Calculated properties

Crystal	Symmetry	System	Functional	Remark	Electron affinity (EA) [eV]
ZnAs2	P43212	(001) surface, 14.5 Å film	PBEsol+U	-	3.6
ZrF4	P21/c	(001) surface, 11.5 Å film	WC	-	4.8
Sn3GeS4Se4	Pm	sheet, 2 layers	r²SCAN+D3(BJ)	-	5.4
In2SeS	Pmn21	(110) surface, 7.6 Å film	HSE12	-	4.5
InAl2As3	Cmc2_1	(1 1 0) facet, 12.3 Å film	HSE06	-	3.6
Ga4AlP4As	I-4m2	(1 0 0) facet, 7.8 Å film	r²SCAN+D3(BJ)	-	4.1
KCuCl2	-	(11-20) film, about 10 Å thick (on the ordered crystal's own axes), with Rb for the outermost K	HSE06	-	1.6
SnAu2F8	-	Hg substituting for Au in a sheet, 1 in 6	HSE06	-	7.5
Be2Zn3SSe4	Cm	(0 1 0) facet, 7.6 Å film	HSE06	-	2.9
Cs2PtF4Cl2	I4/mmm	(1 0 0) facet, 10.4 Å film	MGGAC	-	4.4
PbSnSSe	Cm	(0 1 0) facet, 18.8 Å film	r2SCAN	-	3.6
Na5Cl4Br	C2/m	(1 1 0) facet, 7.6 Å film	r2SCAN	-	1.6
BaCuBSe3	C2/m	(1 0 0) facet, 10.3 Å film	HSE06	doubtful: the cells may differ in a second way, such as a distortion that only some of them made, so their differences needn't come from the stated change	2.5
In2SnBr2I2	C2/m	(1 1 0) facet, 12.4 Å film	HSE06	-	3.5
TiGeO4	I-4m2	(1 0 0) facet, 3.7 Å film	HSE06	-	3.9
NaAlP2Se6	C2	sheet, 2 layers	r²SCAN+D3(BJ)	-	3.8
Ag2SnSe3	Fdd2	(0 1 0) facet, 12.8 Å film	PBEsol	-	4.9
Si2GeSn	P2/m	(1 0 0) facet, 6.7 Å film, hydrogen-capped	PBEsol	-	4.0
Sc3GaN4	C2/m	(0 1 0) facet, 4.7 Å film	PBEsol	-	3.2
YbCuSb	P6_3mc	(11-20) facet, 6.7 Å film	r2SCAN	4f levels left out	3.8
AuInTe2	Pccm	sheet, 2 layers	r²SCAN+D3(BJ)	-	4.3
BeZn3Se4	R3m	(11-20) facet, 9.7 Å film	PBEsol	-	3.6
Li2SrSe2	P-3m1	(11-20) facet, 6.4 Å film	HSE06	-	2.0
Hf4ZrSe10	C2/m	sheet, 1 layer	rVV10	-	5.1
Sb6Se2Te7	Cm	sheet, 2 layers	mTASK	doubtful	3.6
InGa2P2Sb	Imm2	(1 0 0) facet, 8.1 Å film	PBEsol	-	4.1
TiP2O6F2	P-3	sheet, 2 layers	vdW-DF3-opt2	-	5.5
BaScAuTe3	Cmcm	(1 1 0) facet, 4.2 Å film	HSE06	doubtful: the cells may differ in a second way, such as a distortion that only some of them made, so their differences needn't come from the stated change	3.5
SnGeS3	P21/c	sheet, 1 layer	r2SCAN	-	3.6
Sn5GeSe6	C2/m	(0 1 0) facet, 12.5 Å film	PBEsol	-	4.0
Ba4GeBr4	C2/m	(010) surface, 9.5 Å film	rev-vdW-DF2	-	2.4
BaO3	Aea2	(0 1 0) facet, 14.3 Å film	r²SCAN+D3(BJ)	-	1.6